## 4H-silicon carbide, Ag on the Si site (Ag_Si), 4H polytype, charge -2, spin 1/2, on the hexagonal site of Si, about C1 symmetry, nucleus: Si with 4 C at 1.83 to 1.90 Å, 4.94 Å from the atom with the most spin
HSE06 results
remark: rough, as it's sensitive to the k-mesh; the isotropic part lacks core polarization
smallest-magnitude principal value of the ²⁹Si hyperfine tensor: 15.7 MHz
median-magnitude eigenvalue of A(²⁹Si): 18.0 MHz
²⁹Si HF tensor principal value Aii (largest in magnitude): 18.5 MHz